Calculated properties

- TlAtBr4 (space group C2/c): r2SCAN+rVV10 mean Bader basin volume (Tl) 19.8 Å³, mean Bader basin volume (At) 48.1 Å³, mean Bader basin volume (Br) 37.1 Å³
- MnFePd4 (space group Cmmm): r2SCAN states at the Fermi level 0.48 per eV per atom
- Au2CuSi (space group Imm2): r2SCAN plasma frequency 5.14 eV, rms Fermi velocity 8.07 ×10⁵ m/s, resistivity times mean free path 15.9 ×10⁻¹⁶ Ω m², lowest plasma frequency 4.33 eV, highest plasma frequency 6.23 eV, resistivity times mean free path along best axis 11.3 ×10⁻¹⁶ Ω m²
- Ba2PdPaO6 (space group P4/mmm): r2SCAN electrons per atom (filled shells, Ba 5p) 5.9, band centre from the Fermi level (filled shells, Ba 5p) -12.37 eV, electrons per atom (filled shells, Pd 4d) 8.2, band centre from the Fermi level (filled shells, Pd 4d) -3.37 eV, electrons per atom (filled shells, Pa 6d) 1.7, band centre from the Fermi level (filled shells, Pa 6d) -4.98 eV
- C8H20I4N4Zn (space group P-1): r2SCAN+rVV10 mean Bader basin volume (N) 10.8 Å³, mean Bader basin volume (H) 6.2 Å³, mean Bader basin volume (Zn) 12.1 Å³, mean Bader basin volume (C) 7.7 Å³, mean Bader basin volume (I) 49.0 Å³
- NbON (space group C2/m): r2SCAN bulk over shear modulus 3.05, longitudinal sound speed 7.69 km/s, transverse sound speed 3.68 km/s, mean sound speed 4.13 km/s, Debye temperature 517 K, minimum lattice thermal conductivity 1.5 W/(m K)
- NiRuGe4 (space group I4/mcm): r2SCAN wavelength (dip in reflectance) 530 nm, reflectance (dip in reflectance) 44 %
- AlVTe2O8 (space group P21/c): r2SCAN+rVV10 mean Bader basin volume (Al) 3.3 Å³, mean Bader basin volume (V) 7.2 Å³, mean Bader basin volume (Te) 16.5 Å³, mean Bader basin volume (O) 13.6 Å³